| compound | symmetry | system | method | isotropic ¹³C hyperfine coupling constant [MHz] | axial component b of the carbon-13 hyperfine tensor (A∥ = a + 2b) [MHz] | net spin within the atom's Voronoi cell [electrons] |
|---|---|---|---|---|---|---|
| 4H-SiC | P63mc | B on C's site next to Cl on C's site, 4H polytype, charge +1, spin 1/2, on the hexagonal site of C and the quasi-cubic site of C, about Cs symmetry, nucleus: C with 4 Si at 1.88 Å, 4.36 Å from the atom with the most spin | PBEsol on HSE06 geometries | 19.9 | 1.73 | 0.018 |
| C | #227 | point defect Ag_{C}, charge +2, spin 1/2, about C3v symmetry, nucleus: C with 4 C at 1.52 to 1.55 Å, 2.25 Å from the atom with the most spin, mean of 3 alike | PBEsol on HSE06 geometries | 31.6 | 5.11 | 0.040 |